Calculations on CCHCHC on Ir(111) with rev-vdW-DF2 yield a shortest adsorbate-to-substrate C–Ir bond distance of 2.00 angstrom, a largest C-C bond length inside the adsorbate of 1.49 angstrom and an intra-adsorbate C–H bond length of 1.09 angstrom.